Computed values

When cubic bismuth arsenide [F-43m] is calculated with revPBE, the volume is 38.5 Å3/atom. We ran PET-OMAD-S (machine-learned potential) on tetragonal NaLiPdH4 [I-4m2] and found that its volume is 11.1 Å3/atom. When orthorhombic Rb2FeGe2O6 [C2221] is calculated with PBE+U, the volume is 17.4 Å3/atom. We ran LDA on cubic Pb2SnTiO6 [Fm-3m] and found that its volume is 12.4 Å3/atom.